Calculated properties

DFT-r2SCAN gives neutral antisite Nb on the Te sublattice (Nb_Te) in Ag₃NbSe₂Te₂ (space group No. 35) (32-atom simulation cell) a net spin magnetic moment per cell of 3 μ_B and a maximum site-projected spin moment of 1.959 μ_B.
EV93 predicts that a Fe substitutional on Se (Fe_Se) (site 1 of 2) in β-SeO₂ (space group No. 26) (25% Fe doping) has a net spin magnetic moment per cell of 4 μ_B and a maximum site-projected spin moment of 3.058 μ_B.